First-principles data

- the gas-phase dissociative ionization e⁻ + TaF5(SMe2) → TaF5⁺ + Me2S + 2 e⁻: B2GP-PLYP-D3(BJ)//ωB97X-D3(BJ) (remark: not checked against measurements) thermochemical threshold Eth(0 K) 14.47 eV
- non-crystalline In–Ga–Zn oxide with [In]:[Ga]:[Zn] = 4:1:1, O atom (bonded to 3 In and 1 Zn; 3.35 Å from the defect) at an O vacancy holding one H (charge +1; as H on metal; the missing O was bonded to 1 In and 2 Ga; nearest metals Ga at 1.8 Å, In at 2.3 Å, Ga at 2.7 Å, In at 3.6 Å and In at 3.6 Å): HSE06 on r2SCAN geometries (remark: such values missed their lab check; a learned potential made the glass; the sign means little, as η is near 1) ¹⁷O NMR quadrupolar coupling parameter C_Q 3.17 MHz